Crystal	Space group	Theory	Result
ErTl	Pm-3m	DFT (r2SCAN)	interband ε2 (0.5 eV) 17; interband ε2 (0.75 eV) 35; interband ε2 (1 eV) 48; interband ε2 (1.25 eV) 38; interband ε2 (1.5 eV) 28; interband ε2 (2 eV) 25
MgPd$_{5}$Y$_{4}$	P4/mmm	DFT (r2SCAN)	unscreened plasma energy of free electrons 5.32 eV; least unscreened plasma energy over polarisations 4.59 eV; lowest plasmon 10.42 eV; plasmonic quality −ε1/ε2 at 633 nm 0.71; sunlight absorbed by an opaque piece 37 %; daylight through a 10 nm film 45 %